Computed values

Calculations on a 2D sheet of AgP2BiSe6 in R-3 (2L) with rev-vdW-DF2 yield a harmonic mean of the directional hole effective masses of 1.181 m_0.
Calculations on MgZnHg4Se6 in Cm with PET-OMat-S+D3(BJ) (machine-learned potential) yield a vt (polycrystal) of 1.506 km s⁻¹ and a Debye characteristic temperature from elastic data of 167.0 K.